Task: estimate the DFT (r2SCAN) result for RbPdCr2O8 (P-3).
Answer: electron effective mass m* 3.90 m_e

Task: estimate the r2SCAN+rVV10 result for Rb6BaCl8 (Fm-3m).
Answer: average QTAIM atomic volume of Rb 29.0 Å³, average QTAIM atomic volume of Ba 26.9 Å³ and average QTAIM atomic volume of Cl 39.2 Å³

Q: What does r2SCAN shifted to the HSE06 gap + SOC give for Na2BiScO4 (P2/m)?
A: The long-wavelength refractive index is 2.15, the high-frequency dielectric constant is 4.64, the n at 589 nm is 2.26, the Δn (long-wavelength limit) is 0.225, the birefringence Δn at 589 nm is 0.249 and the Abbe number V_d is 13.

Task: estimate the r2SCAN+rVV10 result for C10H15LiO2S (P-1).
Answer: electric field gradient V_zz at Li -0.124 ×10²¹ V/m², η_Q(Li) 0.95, magnitude of C_Q(Li) 0.120 MHz, max. NQR freq. (Li) 0.069 MHz, electric field gradient V_zz at S 15.8 ×10²¹ V/m² and η_Q(S) 0.20

Q: What does DFT (r2SCAN) give for Cu3MnS4 (P-43m)?
A: The net magnetization is 0.00 Bohr magnetons per atom.

Q: What does DFT (r2SCAN) give for Hf2TiAlN (P4/mmm)?
A: The nitrogen 2p occupation number per atom is 4.1 and the barycentre of the filled part of the N 2p band referenced to the Fermi energy is -5.66 eV.

Q: What does DFT (r2SCAN) give for DyAsS (Pnma)?
A: The magnitude of C_Q(S) is 4.38 MHz and the max. NQR freq. (S) is 2.20 MHz.

Task: estimate the DFT (r2SCAN) result for CoAsP (P2_1/c).
Answer: hole mass 11° off the ab-plane normal 0.39 m_e, b-axis hole effective mass 0.67 m_e and hole effective mass at 11 degrees from the crystallographic a direction 1.1 m_e